Simulation summary

ScAl7N8 [Cm], Cd on Al's site, an ordered alloy, on the 2a site with 4 N neighbours at a mean 1.91 Å / HSE06 hybrid DFT / minimum Cd–N interatomic distance in charge state 0: 2.15 Å / magnitude of the Cd displacement from its lattice site for defect charge 0: 0.14 Å / minimum Cd–N interatomic distance in charge state -1: 2.15 Å / magnitude of the Cd displacement from its lattice site for defect charge -1: 0.06 Å
Si2CN4 [No. 41], Cd substitutional on Si (CdSi) / r2SCAN meta-GGA (remark: this charge state isn't settled) / minimum Cd–N interatomic distance in charge state -4: 2.13 Å / magnitude of the Cd displacement from its lattice site for defect charge -4: 0.50 Å